Calculated properties

Task: estimate the r2SCAN+rVV10 result for a-Si₂₉.₈Mg₅.₃O₆₄.₉ (remark: a learned potential made the glass).
Answer: electronic dielectric constant 2.21 and static dielectric constant 4.45